Simulation summary

Task: estimate the EAM (force field) result for PdNi4 in I4/m.
Answer: shear modulus (Hill average) 64.05 GPa, Young's modulus (Hill average) 170.0 GPa, elastic constant C11 233.4 GPa, elastic constant C12 117.0 GPa, elastic constant C13 142.2 GPa and elastic constant C33 209.4 GPa

Task: estimate the PBEsol result for NiFe3Co3 in Fmm2.
Answer: magnetic moment 1.9 μB/atom

Task: estimate the HISS result for the (100) surface of LaAgOSe in P4/nmm, #129 (8.2 Å thick layer).
Answer: computed band gap 2.1 eV

Q: What does HSE03 give for the (110) surface of ZrPd2Ag in P4/mmm, #123 (9.7 Å thick layer)?
A: The computed band gap is 0.0 eV.

Task: estimate the r2SCAN result for Sc3RhPt3 in R-3, #148.
Answer: lattice constant a 12.24 Å and lattice constant c 5.553 Å

Q: What does rVV10 give for a neutral Sn-site vacancy (site 1 of 3) in Zr2Sn3S3Se7 in P1, #1 (30-atom simulation cell) (remark: doubtful: it relaxed to a cell whose proportions differ from the given one's by over 8%)?
A: The density of states within about 0.4 eV of the Fermi level is 0.478 states/eV per atom.

Q: What does PBEsol give for a neutral O-site vacancy (7-fold site) in Cs4FeO3 in P-1, #2 (relative to the pure elements, supercell of 32 atoms)?
A: The formation energy is 4.5 eV.

Task: estimate the r2SCAN result for a substitutional Mg impurity at the Au site in CaAuBi in Cmc21, #36 (1 out of 8).
Answer: mean distance from the doped site to its 7 nearest neighbours 3.118 Å

Q: What does BEEF-vdW give for the (100) surface of FeCoGa in I4mm, #107 (5.7 Å thick layer) (remark: doubtful: it includes the strain energy of another functional's geometry)?
A: The surface energy is 1.8 J/m2.

Task: estimate the TM result for chalcopyrite zinc germanium diphosphide in I-42d, #122.
Answer: computed widest gap near the Fermi level 1.202 eV and computed gap between filled and empty levels 1.202 eV
When it is measured, the band gap is 2.2 eV.

Task: estimate the HSE06 result for SrMg5P4 in P-3m1, #164.
Answer: computed widest gap near the Fermi level 1.902 eV and computed gap between filled and empty levels 1.902 eV

Task: estimate the HSEsol result for half-Heusler NbCoGe.
Answer: computed band gap 1.6 eV

Q: What does r2SCAN give for HfTiSe3Te in P21/m, #11?
A: The density of states within about 0.4 eV of the Fermi level is 0.319 states/eV per atom.

Q: What does r2SCAN give for Sr2Ga2Ge in C2/m, #12?
A: The volume is 27 Å³/atom.

Q: What does rev-vdW-DF2 give for a neutral Cu-site vacancy in Pt2Cu2Al in R-3m, #166 (35-atom simulation cell)?
A: The density of states within about 0.4 eV of the Fermi level is 0.615 states/eV per atom.

Task: estimate the vdW-DF-cx result for Ir4Cu in I4/m, #87.
Answer: computed band gap 0.0 eV